DFT results

With LAK on r2SCAN geometries, we obtain for an O atom (bonded to 3 In and 1 Zn; to 2 In and 1 Zn without the defect; 2.97 Å from the defect) at an O vacancy with one H 3.1 Å away (charge -1; as H on metal; the missing O was bonded to 3 In; the metals nearest to the vacant site are In at 1.5 Å, In at 2.1 Å, In at 2.4 Å, Zn at 2.4 Å and In at 3.6 Å) in amorphous ternary oxide containing indium and zinc in a mole ratio of 2 to 1 (remark: such values missed their lab check; a learned potential made the glass; it may ionize in a larger cell; metals trap two of the electrons, and in HSE06 such forms are almost never as stable as charge +1; includes a lasting rearrangement of the glass) a ¹⁷O quadrupolar coupling constant C_Q of -1.50 MHz.
With HSE06 on r2SCAN geometries, we obtain for an O atom (bonded to 3 Ga; 3.26 Å from the defect) at an O vacancy (charge +2; the missing O was bonded to 1 In and 2 Ga; nearest metals In at 2.3 Å, Ga at 2.5 Å, Ga at 2.9 Å, Ga at 3.1 Å and Ga at 3.3 Å) in amorphous ternary oxide containing indium and gallium in a mole ratio of 1 to 5 (remark: such values missed their lab check; a learned potential made the glass; includes a lasting rearrangement of the glass) a ¹⁷O quadrupolar coupling constant C_Q of 6.87 MHz.